Computed values

Within DD-r2SCAN, N_i in diamond (carbon) (spin state with total moment 1 μB for defect charge 0 and 0 μB for defect charge -1) (remark: such values missed their lab check) is found to have an emission FWHM at 0 K for electron capture in charge state 0 of 0.18 eV and an emission FWHM at 0 K for hole capture in charge state -1 of 0.18 eV.